Simulation summary

Formula; Symmetry; Theory; Calculated band gap [eV]
SrYAgS2Se; Cmcm; CAM-B3LYP; 5.24
Ba2ScAsS3O3; Fmm2, no. 42; HSE06; 2.20